First-principles data

* NiSi [Pnma], randomly placed Si atoms on Ni sites, 12.0 per 100 lattice sites, or 24% of the Ni sites, atoms at rest, averaged over directions: r2SCAN + Kubo-Greenwood on PBEsol geometries (remark: not checked against measurements; many defects may have changed form on relaxing; a cell changed shape, which a film might not allow) residual resistivity ρ$_0$ 86.6 micro-ohm cm, ρ$_{res}$/c (c = defect concentration) 7.2 μΩ cm per % of sites
* aqueous cleavage of the Si-As bond of Si(OH)3-AsH2 (a cluster model of arsenic-doped silicon) by HF, 3 added explicit waters, c(etchant) = 1 mol/L, along the associative path: ωB97M-V/SMD//B3LYP-D4 (remark: this method missed its lab check; the change with temperature is unreliable) effective activation Gibbs energy at 80 °C (maximum rise above the lowest preceding minimum, reactants included) 69.0 kJ/mol, log10(k$_{Eyring}$/s⁻¹) per bond at 80 °C with 1 mol/L etchant 2.7